Simulation summary

r²SCAN run on AsIn4N2P in P3m1 (remark: doubtful: the result may have an error that comes from the set-up or the analysis) finished: average distance from the In site to its first coordination shell = 2.301 Å